PET-OMAD-S (machine-learned potential) run on Al2GaB2P5 (No. 8), under uniaxial strain of +1.5% in the [010] direction finished: energy relative to the unstrained cell = 1.760 meV/atom, uniaxial stress, positive in tension = 2.265 GPa
PET-OMAD-S (machine-learned potential) run on InGa3P2Sb2 (R3m), +3% shear strain between [11-20] and [1-100] finished: energy relative to the unstrained cell = 1.876 meV/atom, shear stress = 0.762 GPa
DFT-PBEsol run on 2H-carborundum, biaxially strained by +1.5% in the (11-20) plane finished: energy relative to the unstrained cell = 7.221 meV/atom, mean in-plane stress, positive in tension = 7.974 GPa
vdW-DF run on Ca2SnF8 (No. 12), +0.75% shear, axes [010] and [001] finished: energy relative to the unstrained cell = 0.022 meV/atom, shear stress = 0.077 GPa
DFT-HSE06 run on InAuNiSn (No. 156), (11-20)-plane biaxial strain: +1.5%, cell clamped out of plane (remark: doubtful) finished: energy relative to the unstrained cell = 6.225 meV/atom
PET-MAD-S 1.6+D3(BJ) (machine-learned potential) run on CuAu-ordered copper indium disulfide, biaxially strained by +1% in the (001) plane finished: energy relative to the unstrained cell = 0.868 meV/atom, mean in-plane stress, positive in tension = 0.662 GPa
DFT-PBEsol run on Cu2CdSiSe4 (Pmn21), +6.75% shear strain between [100] and [001] finished: energy relative to the unstrained cell = 6.849 meV/atom, shear stress = 1.472 GPa
DFT (LDA) run on LaPdGe2Si (No. 107), biaxially strained by +2% in the (100) plane (remark: doubtful) finished: energy relative to the unstrained cell = 6.007 meV/atom